DFT results

| formula | symmetry | case | functional | remark | result |
|---|---|---|---|---|---|
| Zr5Pt3 | P63/mcm | r2SCAN structure | LAK + Boltzmann transport with a constant mean free path | the same calculation in r2SCAN missed its lab check; may not be converged; so anisotropic that a polycrystal's value can lie far from the mean | ordinary R$_{H}$ (B ∥ a, B → 0, 295 K) 2.29 ×10⁻¹⁰ m³/C; R$_{H}$ (ordinary, B → 0, B ∥ c, T = 295 K, negative if electron-like) 6.01 ×10⁻¹⁰ m³/C; ordinary ⟨R$_{H}$⟩ (295 K, B → 0, orientation average) 3.53 ×10⁻¹⁰ m³/C |
| BiPb$_{3}$Pt | P4$_{2}$/mnm, #136 | r2SCAN structure | HSE06 + Boltzmann transport with a constant mean free path | the same calculation in r2SCAN missed its lab check; without dispersion, so weakly bound layers or chains may lie too far apart; the mean Hall coefficient's sign depends on the scattering that is assumed | ordinary R$_{H}$ (B ∥ a, B → 0, 295 K) 1.40 ×10⁻¹⁰ m³/C; R$_{H}$ (ordinary, B → 0, B ∥ c, T = 295 K, negative if electron-like) -3.83 ×10⁻¹⁰ m³/C; ordinary ⟨R$_{H}$⟩ (295 K, B → 0, orientation average) -0.344 ×10⁻¹⁰ m³/C |
| Rb2Au3 | Immm | r2SCAN structure, axes a < b < c | HSE06 + Boltzmann transport with a constant mean free path | the same calculation in r2SCAN missed its lab check; so anisotropic that a polycrystal's value can lie far from the mean | ordinary R$_{H}$ (B ∥ a, B → 0, 295 K) -6.32 ×10⁻¹⁰ m³/C; ordinary R$_{H}$ at 295 K (H ∥ b, low-field limit, negative if electron-like) -7.16 ×10⁻¹⁰ m³/C; R$_{H}$ (ordinary, B → 0, B ∥ c, T = 295 K, negative if electron-like) 1.20 ×10⁻¹⁰ m³/C; ordinary ⟨R$_{H}$⟩ (295 K, B → 0, orientation average) -4.09 ×10⁻¹⁰ m³/C |
| Bi$_{2}$CuZr$_{6}$ | P$\bar{6}$2m, #189 | r2SCAN structure | PBEsol + Boltzmann transport with a constant mean free path | the same calculation in r2SCAN missed its lab check; so anisotropic that a polycrystal's value can lie far from the mean | ordinary R$_{H}$ (B ∥ a, B → 0, 295 K) 0.638 ×10⁻¹⁰ m³/C; R$_{H}$ (ordinary, B → 0, B ∥ c, T = 295 K, negative if electron-like) 23.7 ×10⁻¹⁰ m³/C; ordinary ⟨R$_{H}$⟩ (295 K, B → 0, orientation average) 8.34 ×10⁻¹⁰ m³/C |